Simulation summary

Formula, Case, Functional, Result
gaseous CBrI2⁺, "singlet, cation of: bromodiiodomethyl radical", ωB97X-D3(BJ), C-Br distance 1.805 Å; C-I distance (center to ligand) 2.000 Å; Br-C-I angle 120 degrees; I-C-I angle 121 degrees
gaseous CBr3, name: tribromomethyl radical, ωB97X-D3(BJ), C-Br distance (center to ligand) 1.854 Å; Br-C-Br angle 118 degrees
gaseous CBrI3⁺, "doublet, rearranged, cation of: bromotriiodomethane", ωB97X-D3(BJ), C-Br distance 1.885 Å; shortest C-I distance 2.091 Å
gaseous CBr2I⁺, "singlet, cation of: dibromoiodomethyl radical", ωB97X-D3(BJ), C-Br distance (center to ligand) 1.802 Å; C-I distance 1.998 Å; Br-C-Br angle 119 degrees; Br-C-I angle 120 degrees
gas-phase abstraction reaction of SiBr4 with CH3 to give SiBr3 and CH3Br, -, ωB97X-D3(BJ), C-Br distance (new bond in the second product) 1.93 Å; C-Br Mayer bond order (new bond in the second product) 1.00; Hirshfeld charge on the C in the second product -0.10 e